First-principles data

| Compound | Symmetry | Case | Functional | Remark | Result |
|---|---|---|---|---|---|
| Ag2CdSiS2Se2 | C2 | Ca substituting for Ag, 1 in 8 | r2SCAN meta-GGA | - | lattice parameter a 13.05 Å; lattice parameter b 5.775 Å; c 5.745 Å; average distance from the dopant site to its 4 nearest neighbors 2.765 Å; change in cell volume per atom 2.664 % |
| chalcopyrite BeGeAs2 | - | - | r2SCAN meta-GGA | - | lattice parameter a 5.400 Å; c 10.85 Å |
| Hf10VSnSb4 | C2 | Zr replacing Hf (Zr_Hf) (6-fold site), 1 in every 20 substituted | r2SCAN meta-GGA | - | lattice parameter a 12.36 Å; lattice parameter b 11.02 Å; c 5.604 Å; average distance from the dopant site to its 6 nearest neighbors 2.876 Å; change in cell volume per atom 0.185 % |
| barium manganese tungstate | I4/mmm | N replacing O (NO), 1 in every 18 substituted | GGA-PBEsol | not the ground state | lattice parameter a 5.707 Å; c 8.166 Å; average distance from the dopant site to its 2 nearest neighbors 1.908 Å; change in cell volume per atom -0.598 % |
| Al2WO6 | P42/mnm | Ta replacing W (TaW), 1 in every 4 substituted | r2SCAN meta-GGA | - | lattice parameter a 4.493 Å; c 8.641 Å; average distance from the dopant site to its 6 nearest neighbors 1.974 Å; change in cell volume per atom 0.755 % |
| MgCo6P4 | P-6m2 | As substituting for P (9-fold site), 1 in 12 | r2SCAN meta-GGA | - | lattice parameter a 6.529 Å; c 3.352 Å; average distance from the dopant site to its 9 nearest neighbors 2.322 Å; change in cell volume per atom 1.294 % |
| Zr2Fe2In | P4/mbm | W replacing Zr (WZr), 1 in every 12 substituted | GGA-PBEsol | - | lattice parameter a 7.079 Å; c 3.338 Å; average distance from the dopant site to its 6 nearest neighbors 2.549 Å; change in cell volume per atom -1.490 % |
| BiSbSeTe2 | - | nanosheet | r2SCAN meta-GGA | - | lattice parameter a 4.262 Å; lattice parameter b 11.30 Å; vertical distance between the top and bottom atoms 7.220 Å |